Simulation summary

With rev-vdW-DF2, we obtain for Al(hfac)(CH3)2 adsorbed on Rh(111) (hfac: hexafluoroacetylacetonate) (remark: a bond is so stretched that an adsorbate may be little more than its pieces; some starts fell apart, so it may be short-lived) a shortest bond from adsorbate Al to surface Rh of 2.60 Å, a shortest bond from adsorbate C to surface Rh of 2.11 Å, a shortest bond from adsorbate H to surface Rh of 1.82 Å, a shortest bond from adsorbate O to surface Rh of 2.17 Å, a Al-C bond length within the adsorbate of 1.95 Å and a C-H bond length within the adsorbate of 1.18 Å.

With PBEsol ΔSCF on r2SCAN+rVV10 geometries, we obtain for a surface Cu atom (bonded to 9 Cu, and to O of the adsorbate; 0.1 Å above the adsorbate-free surface's top heavy atom; one of 3 alike) beside adsorbed atomic O on bare Cu(111) (coverage 1.14 per nm²) a core-level Cu 2p3/2 binding energy (from the Fermi level, calibrated to one measured line) of 932.43 eV and a core-level Cu 2p3/2 binding-energy shift (relative to the substrate's own line) of -0.38 eV.

Calculations on initially bare amorphous InGaZnO4, after replacing 6.0 O per nm² by 2 Cl each (1.16 nm² cell) with r2SCAN+rVV10 (remark: a rebuilt layer, which a real surface needn't reach; one patch of a glass that a learned potential made) yield a shift of the vacuum level from the unmodified surface (against the potential deep in the slab) of 1.00 eV.

Calculations on the gas-phase reaction H2O → OH + H with a collision-limit estimate on CCSD(T)//PBE0-D3(BJ) with Lindemann falloff (remark: not checked against measurements) yield a log10 of an upper bound on the rate constant in s⁻¹ (300 °C, in 100 Pa of N2) of -36.3.

Calculations on a Ga atom (neighbours O at 1.81, 1.84, 1.85 and 1.86 Å; nearest metal Ga at 2.82 Å; 2.36 Å from the defect) at an O vacancy holding two H (charge +1; as two H on metals; the missing O was bonded to 2 Ga and 2 Zn; nearest metals Ga at 2.0 Å, Zn at 2.0 Å, Zn at 2.3 Å, Ga at 2.4 Å and Ga at 3.3 Å) in amorphous Ga-Zn oxide (Ga:Zn = 5:1) with DFT-r2SCAN (remark: a learned potential made the glass; this method's Ga and In couplings were 30 to 70% too small in two measured radicals; the isotropic part lacks core polarization; this form is never the stable one in HSE06) yield an isotropic ⁶⁹Ga hyperfine coupling of -20.5 MHz, a principal ⁶⁹Ga hyperfine value (smallest in size) of -17.7 MHz, a principal ⁶⁹Ga hyperfine value (middle in size) of -21.5 MHz and a principal ⁶⁹Ga hyperfine value (largest in size) of -22.4 MHz.

With r2SCAN+rVV10, we obtain for a free-standing (101) film of 8 cation layers cut from polar orthorhombic (Pca21) HfO2 (polar axis c, with 1 × (O replaced by 2 F) on each face per 36 Å² cell) (remark: not checked against measurements; it may have no barrier to the lower form; only metastable; the k-mesh can miss a band edge) an electron affinity (from the bulk band edge, polarization's positive face) of 2.53 eV and an electron affinity (from the bulk band edge, polarization's negative face) of 4.87 eV.

Calculations on the gas-phase fragmentation reaction [Fe(CO)4(OH2)]⁺ → [H2O]⁺ + Fe(CO)4 with ωB97M-V//ωB97X-D3(BJ) (remark: not checked against measurements; the double hybrid and the other functionals disagree; a ground state's spin is unsure) yield a dissociation energy at 0 K of 6.38 eV.

Calculations on the reaction Ta(N(CH3)2)2N* → Ta(N(CH3)2)N* + N(CH3)2* on N-terminated ε-TaN(10-11) with RPBE//rev-vdW-DF2 (remark: this method puts whole depositions too far uphill) yield a reaction energy (each species adsorbed separately) of 0.16 eV.

Calculations on antipolar orthorhombic (Pbca) ZrO2 with La on 12.5% of the cation sites and compensating vacancies on 3.12% of the O sites, with the dopants clustered on neighbouring sites (stress-free, Zr28La4O62 cell) with r2SCAN+rVV10 yield an effective coordination number of La of 6.6, a mean bond length of La of 2.406 Å, an effective coordination number of Zr of 6.5, a mean bond length of Zr of 2.142 Å, an effective coordination number of O of 3.3 and a mean bond length of O of 2.154 Å.

With RPBE//rev-vdW-DF2, we obtain for the reaction Ir(MeCp)* + H* → Ir* + MeCpH* on Ir(211) (MeCpH: 1-methylcyclopentadiene) (remark: the saddle is only one stage's, and another may be higher; the barrier may be too low, as DFT didn't follow the whole path; DFT didn't follow the whole path) an activation barrier from the separately adsorbed reactants of 1.72 eV.

Calculations on Mg on Ta's site at the 1/2⟨111⟩ screw dislocation in Ta (space group Im-3m) (Burgers vector 1/2⟨111⟩, line along ⟨111⟩, one defect per 8.5 Å of line) with r2SCAN on PBEsol geometries (remark: this method missed its lab check) yield a binding energy to the dislocation (positive if they attract) of 0.14 eV.

Calculations on Zr-site Si (SiZr) in baddeleyite (ZrO2) (charge 0, atom: O with 1 Si at 1.64 Å and 2 Zr at 2.18 to 2.23 Å, 1.6 Å from the defect) with HSE06 ΔSCF on r2SCAN geometries (remark: such values missed their lab check) yield a core-level O 1s binding-energy shift (relative to the same site in the perfect crystal) of 1.07 eV and a core-level O 1s binding-energy shift (relative to the mean over O's sites in the perfect crystal) of 0.82 eV.